Computed values

compound & symmetry & system & method & remark & result \\
\hline
monoclinic zirconia & - & interstitial carbon, net spin 0 μB at charge +2 and 1 μB at charge +1 & DD-r2SCAN & one charge is never the lowest (negative U); the host also self-traps holes; such values missed their lab check & emission width at 0 K (hole capture at charge +1) 0.73 eV \\
β-Si3N4(0001) with 6.0 Cl and 6.0 NH per nm² & - & etch step (*N)SiCl3 + HCl(g) → *NH + SiCl4(g) (HCl breaking the last Si-N back bond; once the site has reacted with 2 HCl), 1.50 nm² cell & r2SCAN+rVV10 & includes the strain of a crowded layer & zero-point correction to the activation barrier (from the adsorbed state) -0.03 eV; zero-point correction to the transition-state energy (relative to the separated reactants) -0.01 eV; zero-point correction to the adsorption energy before reaction 0.02 eV; zero-point correction to the reaction energy (from the separated reactants to the separated products) 0.14 eV \\
Cl⁻ production by DEA to gas-phase TaCl$_4$(NiPr$_2$) with TaCl$_3$(NiPr$_2$) as the neutral fragment & - & - & r2SCAN-D4//ωB97X-D3(BJ) & not checked against measurements & thermochemical threshold energy at 0 K 0.20 eV \\
In-Ga-Zn oxide (amorphous, 2:3:1 metal atomic ratio) & - & O atom (bonded to 1 In and 2 Ga; 3.36 Å from the defect) at interstitial H (charge -1; as H on metal; nearest metals In at 1.7 Å, In at 3.0 Å, Ga at 3.1 Å, Ga at 3.3 Å and Ga at 3.6 Å) & r²SCAN & not checked against measurements; a learned potential made the glass; usually not the lowest form at this charge; without the cell's charged background, about 0.2 eV higher per unit of positive charge; with the core hole its sign may differ & initial-state O 1s binding-energy shift (relative to its element's mean in the defect-free film) -0.22 eV; initial-state O 1s binding-energy shift (relative to the same atom without the defect) 0.04 eV \\
amorphous SiO2 with 4.1 OH per nm² & - & band of the bend of OH bonded to Si (mixed with the motion of the slab's own bonds; the lower in wavenumber of 2 such; one mode per cell) at the reacting site before the step O-H* + Si2Cl6 → O-Si(SiCl3)Cl2* + HCl (SiCl3 = trichlorosilyl), 1.5 nm² cell & r2SCAN+rVV10 & one small patch, and a learned potential made the glass; less sure, as it couples to atoms that were held & share of the named motion in the band 70 % \\
fcc Al Σ3(112)[1$\bar{1}$0] symmetric tilt GB with O solute & - & interstitial, 5.12 solute atoms per nm² & r2SCAN + Landauer transport & this method missed its lab check on pure metals' clean boundaries; the solute changed the boundary's structure; may not be converged & specific resistance added to the clean boundary's 0.243 fΩ m²; specific resistance 0.582 fΩ m²; mean electron reflection probability 45.1 %; Landauer conductance per area 0.7755 ×10¹⁵ S/m² \\
adsorbed BH$_3$ on Me-amd-precovered (2.5 nm⁻²) Ir(111) & - & 1.61 nm² cell, Me-amd: N,N'-dimethylacetamidinate & RPBE//rev-vdW-DF2 & the same calculation in rev-vdW-DF2 missed its lab check on clean surfaces; the clean surface's cell may differ in width & change in adsorption energy from the clean surface (positive if weaker) 0.12 eV \\
4H-SiC(000-1), with one H on each top C atom & - & 0.98 nm² cell & HSE06//r2SCAN+rVV10 & on the hexagonally stacked one of this polytype's two terraces & highest occupied level of the slab's upper half (relative to vacuum) -4.46 eV; lowest unoccupied level of the slab's upper half (relative to vacuum) -0.96 eV \\
non-crystalline In-Zn oxide of metal composition In:Zn = 1:2 & - & O atom (bonded to 1 In and 3 Zn; 3.16 Å from the defect) at an O vacancy (charge +2; the missing O was bonded to 1 In and 3 Zn; nearest metals Zn at 1.8 Å, In at 2.5 Å, Zn at 2.5 Å, Zn at 2.6 Å and In at 3.3 Å) & HSE06 on r2SCAN geometries & such values missed their lab check; a learned potential made the glass; includes a lasting rearrangement of the glass & quadrupole coupling C_Q of ¹⁷O 2.50 MHz \\
loss of one H atom from adsorbed CH$_3$CH(CH$_3$)OH to the Ru(0001) surface, leaving CH$_3$C(CH$_3$)OH* and H*, at an oxygen precoverage of 9.8 atoms per nm² & - & 1.02 nm² cell & harmonic transition-state theory on r2SCAN+rVV10//rev-vdW-DF2 & the same calculation in rev-vdW-DF2 missed its lab check on clean surfaces' barriers; the barrier may be too high, as the path starts above the reactants' lowest state; the barrier may be too low, as DFT didn't follow the whole path; may be too fast, as any rise to the separated fragments isn't counted & log10 of the forward rate constant in s⁻¹ (200 °C) -2.2; log10 of the forward rate constant in s⁻¹ (300 °C) 0.5; log10 of the forward rate constant in s⁻¹ (400 °C) 2.4; log10 of the reaction probability per collision from the gas (300 °C, if the layer doesn't block it) -3.7 \\
hafnon (hafnium silicate) & - & substitutional fluorine impurity at the oxygen site next to an oxygen vacancy, charge -1, Cs symmetry & RPBE at r2SCAN's lattice & - & bond length F-Hf (the shortest at the defect) 2.083 Å \\
monoclinic HfO2 & P21/c & Rh on Hf's site, charge +1, spin 1, about C1 symmetry, nucleus: O with 1 Rh at 1.90 Å and 2 Hf at 2.09 to 2.17 Å, 1.9 Å from the atom with the most spin & HSE & - & net p spin on the atom (in its PAW sphere) 0.098 electrons \\
polar orthorhombic (Pca21) Hf0.5Zr0.5O2 & - & clamped to the polar phase's (011) plane at -1% biaxial strain, in its own lowest orientation, one quasi-random Hf16Zr16O64 cell & r2SCAN+rVV10 & - & volume per cation site 33.13 Å³; mean in-plane stress (positive if tensile) -3.8 GPa \\
wurtzite aluminum nitride & P6$_3$mc & substitutional germanium impurity at the aluminum site next to a substitutional titanium impurity at the aluminum site, charge -1, spin 1/2, about Cs symmetry, nucleus: Ge with 3 N at 1.96 to 1.98 Å and 1 Ti at 2.62 Å, part of the defect, 2.62 Å from the atom with the most spin & r2SCAN on HSE06 geometries & the isotropic part lacks core polarization & isotropic ⁷³Ge hyperfine coupling a 59.8 MHz; axial ⁷³Ge hyperfine coupling b (A∥ = a + 2b) 1.72 MHz \\
tetragonal Ti$_2$CN & I4$_1$/amd & interstitial magnesium, an ordered alloy & optB86b-vdW on r2SCAN geometries & not checked against measurements & solution energy (against bulk Mg) 8.67 eV \\
abstraction CrO$_2$Cl$_2$(g) + CH$_3$(g) → CrO$_2$Cl(g) + CH$_3$Cl(g) & - & - & ωB97M-V//ωB97X-D3(BJ) & this method missed its lab check on transition metals' reaction enthalpies & reaction enthalpy at 298 K -93.6 kJ/mol; Gibbs energy of reaction at 100 °C and 1 bar -104.0 kJ/mol; Gibbs energy of reaction at 200 °C and 1 bar -105.8 kJ/mol; Gibbs energy of reaction at 300 °C and 1 bar -107.4 kJ/mol; Gibbs energy of reaction at 400 °C and 1 bar -108.6 kJ/mol \\
entrance-channel complex of the gas-phase TiF$_4$ + CH$_3$CH$_2$OH → Ti(CH$_3$CH$_2$O)F$_3$ + HF protolysis & - & singlet & ωB97M-V//ωB97X-D3(BJ) & not checked against measurements & enthalpy at 298 K relative to the separated reactants -61.5 kJ/mol \\
In-Ga-Zn oxide (amorphous, 3:2:1 metal atomic ratio) & - & O atom (bonded to 1 In, 1 Ga and 1 Zn; 2.66 Å from the defect) at an O vacancy with one H 2.4 Å away (charge -1; as H on metal; the missing O was bonded to 1 In, 1 Ga and 2 Zn; the metals nearest to the vacant site are In at 1.7 Å, In at 1.9 Å, Ga at 2.5 Å, In at 2.5 Å and In at 3.4 Å) & HSE06 on r2SCAN geometries & such values missed their lab check; a learned potential made the glass; it may ionize in a larger cell; metals trap two of the electrons, and in HSE06 such forms are almost never as stable as charge +1 & quadrupole coupling C_Q of ¹⁷O -4.63 MHz \\
3C-SiC (F-43m) with V on 3.12% of the C sites (1.5×10²¹ cm⁻³) & - & periodic array of neutral dopants, at the undoped r2SCAN lattice, site symmetry 3m, no spin-orbit coupling & r²SCAN & not checked against measurements; its carriers are neither clearly free nor bound & magnetic moment per dopant 2.99 μB; magnetic moment on V 1.62 μB; magnetic moment on V's neighbors 0.07 μB \\
product complex of the gas-phase protolysis Ru(MeCp)2 + HCl → Ru(MeCp)Cl + MeCpH & - & singlet; MeCpH: 1-methylcyclopentadiene & ωB97M-V//ωB97X-D3(BJ) & not checked against measurements & enthalpy at 298 K relative to the separated reactants 46.6 kJ/mol \\
rutile tin dioxide & - & substitutional iridium impurity at the tin site, charge +2, spin 1/2, about D2h symmetry, nucleus: Sn with 6 O at 2.04 to 2.24 Å, 3.77 Å from the atom with the most spin, mean of 4 alike & HSE & the isotropic part lacks core polarization & principal ¹¹⁹Sn hyperfine value (smallest in size) 4.14 MHz; principal ¹¹⁹Sn hyperfine value (middle in size) 15.7 MHz; principal ¹¹⁹Sn hyperfine value (largest in size) 16.2 MHz \\
vacant N site near the boundary between HfO$_2$ and GaN(0001) & - & 6.2 Å into the GaN from interface 2, the N face, (000-1), of GaN against HfO2, at a site bonded to 4 Ga & HSE & one site in one model; a metastable level; this method missed its lab check; includes rebonding & vertical level above valence band of GaN (charge +3 to +2) 1.67 eV; relaxation energy after the vertical transition (charge +3 to +2) 1.01 eV; vertical level above valence band of GaN (charge +2 to +3) -0.26 eV; relaxation energy after the vertical transition (charge +2 to +3) 0.91 eV; mass-weighted displacement ΔQ between the charge states (+3/+2) 6.0 amu^½ Å \\
low-density non-crystalline InGaZnO$_4$ (mass density 5.53 g/cm³) & - & O atom (neighbours Ga at 1.92 Å (which has 4 O), Zn at 1.97 Å (4 O), Zn at 2.04 Å (3 O), In at 2.17 Å (5 O); 3.02 Å from the defect) at an O vacancy with one H 2.6 Å away (charge 0; as H on metal; the missing O was bonded to 1 Ga and 3 Zn; the metals nearest to the vacant site are Ga at 2.0 Å, Zn at 2.3 Å, Zn at 2.6 Å, Zn at 2.8 Å and Zn at 3.3 Å) & r²SCAN & not checked against measurements; a learned potential made the glass; the structure isn't a minimum in HSE06; it may ionize in a larger cell; this form is never the stable one in HSE06 & isotropic ¹⁷O hyperfine coupling -92.0 MHz; principal ¹⁷O hyperfine value (smallest in size) -84.0 MHz; principal ¹⁷O hyperfine value (middle in size) -84.0 MHz; principal ¹⁷O hyperfine value (largest in size) -107 MHz \\
amorphous SiOCN with 11 at.% H (Si$_{40}$O$_{40}$N$_{18}$C$_{10}$H$_{14}$ model) & - & reaction Si-N + HBr → Si-Br + H-N of one molecule with one Si-N bond, at one 1.73 Å bond picked as typical, with the attacked Si bonded to 3 O and 1 N, and the leaving N to 3 Si at angles of 115° and 122° to the bond, in the product & r2SCAN+rVV10 & the glass is a bond-switching model & distance from the attacked Si to the leaving N 3.26 Å; distance from the attacked Si to the molecule's Br 2.25 Å; distance from the molecule's Br to the transferred H 4.36 Å; distance from the leaving N to the transferred H 1.02 Å \\